Computed values

Formula & Space group & System & Method & Remark & Equilibrium log₁₀[c$_{pair}$/(c$_{1}$ c$_{2}$)] in dilute solution at 100 °C (c$_{1}$ and c$_{2}$ for unpaired atoms, all concentrations per host atom) & Equilibrium log₁₀[c$_{pair}$/(c$_{1}$ c$_{2}$)] in dilute solution at 400 °C (c$_{1}$ and c$_{2}$ for unpaired atoms, all concentrations per host atom) \\
\hline
copper (Cu) & Fm-3m & Ti-C pair (Ti on Cu's site and interstitial C), supercell, N$_{sites}$ = 108 & PBEsol on rescaled r2SCAN geometries & not checked against measurements; only an order of magnitude, with no vibrational entropy & 11.2 & 6.6 \\
aluminum (Al) & Fm-3m & W-N pair (W on Al's site and interstitial N), supercell, N$_{sites}$ = 108 & PBEsol on rescaled r2SCAN geometries & not checked against measurements; takes r2SCAN's k-mesh correction, which is too large for this functional; the interaction reaches far, so further shells and periodic images may matter; may not be converged with the k-mesh; only an order of magnitude, with no vibrational entropy & 3.1 & 2.2 \\